Simulation summary

formula & space group & case & functional & result \\
\hline
lanthanum yttrium oxide (LaY$_{3}$O$_{6}$) & R3 & +2.4% (0001) biaxial strain, out-of-plane dimension fixed & PBEsol & mean distance to the nearest neighbour 2.285 Å; shortest distance from Y to its first shell of neighbours 2.265 Å; longest distance from Y to its first shell of neighbours 2.351 Å \\
intermetallic NbNiAl$_{2}$ & I$\bar{4}$m2 & +2% axial strain along [100] at fixed cross-section & PBE & mean distance to the nearest neighbour 2.717 Å; shortest distance from Ni to its first shell of neighbours 2.717 Å; longest distance from Ni to its first shell of neighbours 2.839 Å \\